DFT results

formula	case	functional	remark	result
the reaction SiHBr* → SiBr* + H* on W(110)	-	rev-vdW-DF2	not checked against measurements	energy change of the surface reaction, each species adsorbed on its own -0.50 eV
NiAl(110) with 1.1 Cl per nm² on its terrace	etch step *Al + *Cl → AlCl(g) (the Al is an adatom, and takes Cl from the terrace), 0.92 nm² cell	rev-vdW-DF2//r²SCAN+rVV10	not checked against measurements	reaction energy with the separated products as the final state 1.17 eV; ΔEr for forming the adsorbed products, before they desorb -1.14 eV; reaction energy of the product desorption step 2.31 eV
amorphous SiO₂ with a methylated surface, used as a model of SiOCH, having 2.8 Si-CH₃ and 1.4 OH per square nanometer	reaction O-H* + Ru(EtCp)(NC4H4) → O-Ru(EtCp)* + pyrrole (Ru(EtCp)(NC4H4) = (ethylcyclopentadienyl)(pyrrolyl)ruthenium), 1.45 nm² periodic slab model	r²SCAN+rVV10	not checked against measurements; one patch of a glass that a learned potential made; the slab may have a lower form	energy change of reaction from isolated reactants to adsorbed products -0.23 eV; reaction energy including product desorption, relative to the separated reactants 1.07 eV; byproduct desorption energy, E_des 1.31 eV
bare Ru(0001)	reaction Ru(chd)(CO)3 → Ru(chd)(CO)2* + CO* (Ru(chd)(CO)3 = tricarbonyl(1,3-cyclohexadiene)ruthenium) at a full inhibitor layer of butanal (bound by butanal → C4H7O* + ½ H2; 3.8 per nm²), less one molecule per cell,, 1.57 nm² cell	r²SCAN+rVV10	not checked against measurements; the inhibitors move aside, over an unknown barrier	energy change of reaction from isolated reactants to adsorbed products -3.32 eV
elementary step Al(CH₃)I₂* → Al(CH₃)I* + I* on the Al-terminated (110) surface of γ-TiAl	-	r²SCAN+rVV10//rev-vdW-DF2	this method puts whole depositions too far uphill; the slab's lower magnetic state isn't used	energy change of the surface reaction, each species adsorbed on its own 0.01 eV
adsorbed NH₃ + adsorbed O → adsorbed NH₂ + adsorbed OH on Al-terminated RuAl(100)	-	RPBE//rev-vdW-DF2	not checked against measurements	energy change of the surface reaction, each species adsorbed on its own -0.43 eV
non-crystalline Al₂O₃ with 7.2 surface OH groups per square nanometer	reaction [C6H6N]* + Mo(C6H6)2 → [C6H6N]Mo(C6H6)* + C6H6 at a full inhibitor layer of aniline (bound by aniline + OH* → C6H6N* + H2O; 4.5 per nm²), less one molecule per cell,, 1.11 nm² periodic slab model	r²SCAN+rVV10	not checked against measurements; a structure isn't fully relaxed; one patch of a glass that a learned potential made; the slab has a lower form	reaction energy including product desorption, relative to the separated reactants 1.10 eV
hydroxylated monoclinic ZrO₂(1̄11) with 4.5 bridging OH nm⁻²	reaction OH* + BuPO3H2 → O2P(OH)Bu* + H2O (BuPO3H2 = butylphosphonic acid), 1.33 nm² periodic slab model	r²SCAN+rVV10	not checked against measurements	energy change of reaction from isolated reactants to adsorbed products -2.92 eV; reaction energy including product desorption, relative to the separated reactants -1.51 eV; byproduct desorption energy, E_des 1.40 eV
SrTiO₃ in non-crystalline form	reaction Ti-O + H2O → Ti-OH + H-O of one molecule with one Ti-O bond, 3 typical bonds, averaged	PBE0-D3(BJ) on r²SCAN+rVV10 geometries	the same calculation in r2SCAN+rVV10 missed its lab check on reaction energies; a learned potential made the glass; the search is unsure in glasses with a metal; at some sites the attacked bond doesn't fully break	E(product) − E(empty glass) − E(free molecule) -0.17 eV
reaction Ru(PF3)* → Ru* + PF3* on Ru/Si-terminated CsCl-type RuSi(110)	-	RPBE//rev-vdW-DF2	this method puts whole depositions too far uphill	energy change of the surface reaction, each species adsorbed on its own 0.18 eV
H-transfer step from adsorbed CH₂NH to the Ni(111) surface, CH₂NH* → CHNH* + H*	-	rev-vdW-DF2	not checked against measurements	energy change of the surface reaction, each species adsorbed on its own -0.39 eV
reaction Sc(N(CH₃)₂)* → Sc* + N(CH₃)₂* on Al/Sc-terminated Al₃Sc(111)	-	RPBE//rev-vdW-DF2	this method puts whole depositions too far uphill	energy change of the surface reaction, each species adsorbed on its own 0.93 eV
surface decomposition of CCHC* to CCC* + H* on the Al termination of Al₃Ta(110)	-	r²SCAN+rVV10//rev-vdW-DF2	not checked against measurements	energy change of the surface reaction, each species adsorbed on its own -0.03 eV
reaction iPr-amd* + O* → CH3CH(CH3)NC(CH3)NC(CH3)CH3* + OH* on Cu(111)	iPr-amd: N,N'-diisopropylacetamidinate	r²SCAN+rVV10//rev-vdW-DF2	not checked against measurements	energy change of the surface reaction, each species adsorbed on its own -0.01 eV
N-transfer step from adsorbed CH₃N to the Ir(111) surface, CH₃N* → CH₃* + N*	-	rev-vdW-DF2	not checked against measurements	energy change of the surface reaction, each species adsorbed on its own 0.39 eV
reaction Ir(acac)(CO)2* → Ir(CH3C(O)CHC(CH2)O)(CO)2* + H* on Al/Ir-terminated IrAl(110)	acac: acetylacetonate	rev-vdW-DF2	this method puts whole depositions too far uphill	energy change of the surface reaction, each species adsorbed on its own -0.55 eV
amorphous In2O3	reaction In-O + HF → In-F + H-O of one molecule with one In-O bond, at one 2.05 Å bond picked for a low product, with the attacked In bonded to 5 O, and the leaving O to 3 In at angles of 100° and 141° to the bond	r²SCAN+rVV10	this method missed its lab check on reaction energies; a learned potential made the glass; other bonds change too; the search is unsure in glasses with a metal; the molecule falls apart with no barrier; the attacked bond doesn't fully break	E(product) − E(empty glass) − E(free molecule) -1.45 eV
Cu₂O(100) surface bearing 5.6 bridging OH groups per nm², representing the native oxide of copper	reaction O-H* + Hf(NO3)4 → O-Hf(NO3)3* + HNO3, 1.43 nm² periodic slab model	rev-vdW-DF2//r²SCAN+rVV10	not checked against measurements	energy change of reaction from isolated reactants to adsorbed products -0.97 eV; reaction energy including product desorption, relative to the separated reactants -0.58 eV; byproduct desorption energy, E_des 0.39 eV
the reaction TiCpCl3* + SiCl3* → TiCpCl2* + SiCl4* on Si-terminated C54-TiSi2(111)	-	RPBE//rev-vdW-DF2	this method puts whole depositions too far uphill	energy change of the surface reaction, each species adsorbed on its own 0.43 eV
the reaction CH3C(CH2)N* → CH3C(CH)N* + H* on Mo(321)	-	optB88-vdW//rev-vdW-DF2	not checked against measurements	energy change of the surface reaction, each species adsorbed on its own -0.61 eV
transfer of one CH₃C(O)CC(CH₃)O ligand from adsorbed Rh(CH₃C(O)CC(CH₃)O)(CO)₂ onto the Al/Rh-terminated RhAl(110) surface to leave adsorbed Rh(CO)₂	-	rev-vdW-DF2	this method puts whole depositions too far uphill	energy change of the surface reaction, each species adsorbed on its own -0.54 eV
non-crystalline HfO₂ with 6.7 surface OH groups per square nanometer	reaction Hf(NMe2)4 → HfC8H24N4(H)* (in which the surface's O-H bond parts, with what it took from the surface in brackets; Hf(NMe2)4 = tetrakis(dimethylamido)hafnium) at a full inhibitor layer of 1,3-dimethylimidazol-2-ylidene (bound by IMe + H* → C5H9N2*; 0.8 per nm²), 1.19 nm² periodic slab model	HSE06-D3(BJ)//r²SCAN+rVV10	not checked against measurements; one patch of a glass that a learned potential made; other bonds change too	energy change of reaction from isolated reactants to adsorbed products -2.49 eV
CH₂CH(ads) → CH₂C(ads) + H(ads) on Al-terminated θ-phase CuAl₂(001)	-	RPBE//rev-vdW-DF2	not checked against measurements	energy change of the surface reaction, each species adsorbed on its own 0.86 eV
silicon (amorphous, hydrogenated, 10 at.% H, cell formula H₁₂Si₁₀₈)	reaction Si-H + HF → Si-F + H2 of one molecule with one Si-H bond, at one 1.49 Å bond picked for a low transition state, with the attacked Si bonded to H at 1.49, H at 1.49, Si at 2.30 and Si at 2.30 Å, and the leaving H to Si at 1.49 Å, the 1st of 2 such	PBE0-D3(BJ) on r²SCAN+rVV10 geometries	the same calculation in r2SCAN+rVV10 missed its lab check on reaction energies; a learned potential made the glass; some cells of the glass have a lower form	reaction energy (relative to the gas-phase molecule and pristine glass, by-product in the gas phase, negative if exothermic) -0.78 eV
surface decomposition of SiBr₃Cl* to SiBr₂Cl* + Br* on the Si termination of Mo₃Si(110)	-	rev-vdW-DF2	not checked against measurements	energy change of the surface reaction, each species adsorbed on its own -1.58 eV
H-transfer step from adsorbed CH₃NHCH₂ to the Rh(111) surface, CH₃NHCH₂* → CH₃NHCH* + H*	-	rev-vdW-DF2	not checked against measurements	energy change of the surface reaction, each species adsorbed on its own -0.15 eV
the reaction Mo(CH3NCH2)* → Mo* + CH3NCH2* on Si-terminated hexagonal MoSi2(10-11)	-	RPBE//rev-vdW-DF2	this method puts whole depositions too far uphill	energy change of the surface reaction, each species adsorbed on its own 0.48 eV
*Co(C₂H₅)Cl + *H → *CoCl + *C₂H₆ on the mixed Al/Co-terminated CoAl(110) surface	-	RPBE//rev-vdW-DF2	this method puts whole depositions too far uphill; the program warned about an electronic state	energy change of the surface reaction, each species adsorbed on its own -0.51 eV
amorphous WO3 with 4.1 OH per nm² (a model of tungsten's native oxide)	reaction butanal → butanal* (bound by its C and its O), 1.46 nm² cell	ωB97M-V//r²SCAN+rVV10	not checked against measurements; one patch of a glass that a learned potential made	energy change of reaction from isolated reactants to adsorbed products -0.53 eV
SiH₃I(ads) → SiH₃(ads) + I(ads) on CoSi(100) with mixed Co/Si termination	-	rev-vdW-DF2	not checked against measurements	energy change of the surface reaction, each species adsorbed on its own -0.10 eV
dissociation of adsorbed Ti(CH₃)₂ to adsorbed Ti(CH₃) and CH₃ on Si-terminated TiSi(210) (lattice constants b < c < a)	-	RPBE//rev-vdW-DF2	this method puts whole depositions too far uphill	energy change of the surface reaction, each species adsorbed on its own 0.91 eV
reaction cyclo[CH(SiCl)CHCHCHCH]* → cyclo[CH(Si)CHCHCHCH]* + Cl* on Ni/Si-terminated NiSi(010) (axes b < a < c)	-	rev-vdW-DF2	not checked against measurements	energy change of the surface reaction, each species adsorbed on its own 0.42 eV